Simulation summary

Compound  Theory  Remark  Activation enthalpy at 298 K (one step) [kJ/mol]  Gibbs energy of activation at 298 K and 1 bar (one step) [kJ/mol]  Gibbs energy of activation at 500 K and 1 bar (one step) [kJ/mol]  Gibbs energy of activation at 700 K and 1 bar (one step) [kJ/mol]
the gas-phase reaction Si(NMe2)4 → SiH(NMe2)3 + MeN=CH2  ωB97M-V//PBE0-D3(BJ)  not checked against measurements  333.8  336  336  336